compound, symmetry, functional, E_form [eV/atom], observed
Rb2TeS, Pnma, r2SCAN+rVV10, -1.08, -
AgLa4Ru, F-43m, r2SCAN+rVV10, -0.24, -
GdHg2, P6/mmm, DFT (r2SCAN), -0.50, -
InF3, R-3c, DFT (r2SCAN), -2.80, formation enthalpy = -1189 kJ/mol
Ba5O14Sc6, Cmc21, DFT (r2SCAN), -3.36, -
Ca2CdSe3, P3m1, r2SCAN+rVV10, -1.54, -
Ir2MnTi, Fm-3m, DFT (r2SCAN), -0.78, -
double perovskite Ca3O6W, -, r2SCAN+rVV10, -3.11, "formation enthalpy = -2933 kJ/mol, or -3.0399 eV/atom (298 K)"
Ti16Sn3RuO40, P1, DFT (r2SCAN), -2.97, -
GaNb5Sn2, I4/mcm, DFT (r2SCAN), -0.31, -
AlLiS2, I-42d, DFT (r2SCAN), -1.47, -
ZrNi2Si3, I4/mmm, DFT (r2SCAN), -0.71, -